DFT results

crystal  method  remark  spin-state splitting (singlet minus triplet) [kJ mol⁻¹]
gaseous Pt(CH3CH(CH3)O)F5  ωB97M-V//ωB97X-D3(BJ)  the singlet is spin-contaminated, so the true gap may be twice this; a species has a lower, rearranged form; strong spin-orbit coupling is left out  1.7
gaseous Ni(N(CH3)2)Cl  ωB97M-V//ωB97X-D3(BJ)  the singlet is spin-contaminated, so the true gap may be twice this  38.3
gaseous RhHCl3F  r2SCAN-D4//ωB97X-D3(BJ)  the singlet is spin-contaminated, so the true gap may be twice this; a species has a lower, rearranged form  5.6
gaseous Rh(C2H5)Cl3I  PW6B95-D3(BJ)//ωB97X-D3(BJ)  a species has a lower, rearranged form  23.0